{"compound": "Ba3Sc2O5Br2", "space_group": "I4/mmm", "method": "QSGW with the vertex", "vertex-corrected QSGW band gap [eV]": 6.92, "minimum direct band gap from QSGW with vertex corrections [eV]": 7.16}
{"compound": "Cs2GeF6", "space_group": "Fm-3m", "method": "QSGW with the vertex", "vertex-corrected QSGW band gap [eV]": 12.52, "minimum direct band gap from QSGW with vertex corrections [eV]": 12.52}
{"compound": "ordered Mg0.5Hg0.5Se", "space_group": "Pmn21", "method": "QSGW with the vertex", "vertex-corrected QSGW band gap [eV]": 1.79, "minimum direct band gap from QSGW with vertex corrections [eV]": 1.83}
{"compound": "In3PTe3", "space_group": "Pmn21", "method": "QSGW with the vertex", "vertex-corrected QSGW band gap [eV]": 0.86, "minimum direct band gap from QSGW with vertex corrections [eV]": 0.86}